Computed values

r²SCAN gives SrLaY2Fe (space group P4/mmm) an enthalpy of formation of 0.2 eV per atom.
r²SCAN predicts that NdMgPt (space group No. 189) has an enthalpy of formation of -1.0 eV per atom.
r²SCAN predicts that Ti8WSn2 (space group Immm) has an enthalpy of formation of -0.2 eV per atom.
r²SCAN predicts that Y2RhSi2 (space group No. 127) has an enthalpy of formation of -1.0 eV per atom.
r2SCAN+U gives Na3CoSc3O8 (space group No. 166) an enthalpy of formation of -2.7 eV per atom.
r²SCAN predicts that Sr3LaRh8 (space group No. 160) has an enthalpy of formation of -0.4 eV per atom.
r²SCAN predicts that Mn2TiSn (space group No. 225) has an enthalpy of formation of -0.2 eV per atom.
r²SCAN gives K3TlCr2O8 (space group No. 164) an enthalpy of formation of -2.0 eV per atom.
r2SCAN+rVV10 gives Ba5In4Bi5 (space group No. 104) an enthalpy of formation of -0.9 eV per atom.
r2SCAN+rVV10 gives PtI3 (space group C2/c) an enthalpy of formation of -0.2 eV per atom. When Pt2I6 (phase not stated) is measured, the formation enthalpy is -168 kJ/mol.
r²SCAN predicts that Li4CaIn8 (space group I4/mmm) has an enthalpy of formation of -0.3 eV per atom.
r²SCAN gives CaPd2SiAs (space group No. 107) an enthalpy of formation of -0.9 eV per atom.
r²SCAN predicts that ZnInF6 (space group No. 148) has an enthalpy of formation of -2.3 eV per atom.
r²SCAN gives FeRh6Pt5 (space group No. 71) an enthalpy of formation of -0.1 eV per atom.
r2SCAN+rVV10 predicts that C12H10O2S2 (space group No. 14) has an enthalpy of formation of -0.1 eV per atom.
r2SCAN+rVV10 predicts that CsCdBi (space group P4/nmm) has an enthalpy of formation of -0.5 eV per atom.
r2SCAN+rVV10 predicts that CsNdS2 (space group No. 194) has an enthalpy of formation of -2.1 eV per atom.
r²SCAN predicts that Ta3Ni2Pt3 (space group No. 71) has an enthalpy of formation of -0.5 eV per atom.
r²SCAN predicts that ZrTa5Mo6 (space group No. 71) has an enthalpy of formation of -0.1 eV per atom.
r²SCAN gives TiRhSn (space group P-62m) an enthalpy of formation of -0.6 eV per atom.
r²SCAN predicts that Mg4MnPt5 (space group No. 123) has an enthalpy of formation of -0.9 eV per atom.
r²SCAN predicts that Co2NiGa3 (space group P4/mmm) has an enthalpy of formation of -0.2 eV per atom.
r2SCAN+rVV10 gives Cs6WAs4 (space group No. 186) an enthalpy of formation of -0.6 eV per atom.
r²SCAN predicts that Sr2CuSbS5 (space group No. 36) has an enthalpy of formation of -1.2 eV per atom.